According to r²SCAN, B1 YS has a D_calc of 4.76 g/cm3, an E_hull (compound itself excluded from the hull) of -45 meV per atom, an atomisation energy per atom of 5.80 eV/atom and a DOS(E_F) of 0.45 per eV per atom. Measurements on it find a density of 4.95 g/cm³ (cubic, theoretical density).
According to r2SCAN+rVV10, Be2LiRbO3 (space group Cmcm) has a D_calc of 2.49 g/cm3, an E_hull (compound itself excluded from the hull) of 81 meV per atom and an atomisation energy per atom of 5.06 eV/atom.
At the GGA-PBE level, BiAg2Ba2Sb (space group P-6m2) shows a D_calc of 6.84 g/cm3, an E_hull (compound itself excluded from the hull) of 3 meV per atom, an atomisation energy per atom of 3.08 eV/atom and a DOS(E_F) of 0.014 per eV per atom.
At the r²SCAN level, CdMg2As2 (space group P3m1) shows a D_calc of 4.75 g/cm3, an E_hull (compound itself excluded from the hull) of 33 meV per atom and an atomisation energy per atom of 2.60 eV/atom.
At the r²SCAN level, CsKFe2O4 (space group P21) shows a D_calc of 4.24 g/cm3, an E_hull (compound itself excluded from the hull) of 8 meV per atom and an atomisation energy per atom of 4.57 eV/atom.
At the r2SCAN+U level, FeMnSr2O6 (space group Cc) shows a D_calc of 5.31 g/cm3 and an E_hull (compound itself excluded from the hull) of 42 meV per atom.
According to r²SCAN, SnCu4P10 (space group R3m) has a D_calc of 4.18 g/cm3, an E_hull (compound itself excluded from the hull) of -24 meV per atom and an atomisation energy per atom of 3.69 eV/atom.
According to r2SCAN+rVV10, PtPbCl6 (space group R-3m) has a D_calc of 4.81 g/cm3, an E_hull (compound itself excluded from the hull) of 70 meV per atom and an atomisation energy per atom of 3.07 eV/atom.
According to r²SCAN, BaBeBF7 (space group R3m) has a D_calc of 3.50 g/cm3, an E_hull (compound itself excluded from the hull) of 93 meV per atom and an atomisation energy per atom of 5.36 eV/atom.
At the r²SCAN level, GdMgNi4 (space group F-43m) shows a D_calc of 8.19 g/cm3, an E_hull (compound itself excluded from the hull) of -38 meV per atom, an atomisation energy per atom of 4.37 eV/atom and a DOS(E_F) of 0.51 per eV per atom.
According to r2SCAN+U, Ba3CoFeO7 (space group Cm) has a D_calc of 5.29 g/cm3 and an E_hull (compound itself excluded from the hull) of 112 meV per atom.
According to r2SCAN+U, Rb3NiPd2F9 (space group P4/mmm) has a D_calc of 5.11 g/cm3 and an E_hull (compound itself excluded from the hull) of 9 meV per atom.
At the r2SCAN+rVV10 level, FeOF (space group Pna21) shows a D_calc of 4.80 g/cm3, an E_hull (compound itself excluded from the hull) of 45 meV per atom and an atomisation energy per atom of 4.99 eV/atom. Measurements on FeOF (rutile, P42/mnm) find a density of 4.56 g/cm³ (X-ray density, X-ray cell).
According to r²SCAN, RbBrO3 (space group R3m) has a D_calc of 3.94 g/cm3, an E_hull (compound itself excluded from the hull) of 134 meV per atom and an atomisation energy per atom of 2.80 eV/atom.
At the GGA-PBE level, Fe2CrO6 (space group I212121) shows a D_calc of 1.56 g/cm3 and an atomisation energy per atom of 5.07 eV/atom.
At the r²SCAN level, Co5Mn2Sb (space group R-3m) shows a D_calc of 8.72 g/cm3, an atomisation energy per atom of 4.18 eV/atom and a DOS(E_F) of 0.457 per eV per atom.